Calculated properties

V_O with 2 added H near the a-HfO₂/a-InGaZn₄O₇ interface, depth in a-InGaZn₄O₇ = 0.9 Å, relative to interface 2 by HSE06 (remark: one site in one model; includes a wider rearrangement of the stack; not checked against measurements) → binding energy (positive if bound) relative to 2 separate atoms of interstitial H 5.8 Å into the amorphous InGaZn4O7 (Fermi level at the CBM of amorphous InGaZn4O7) 1.46 eV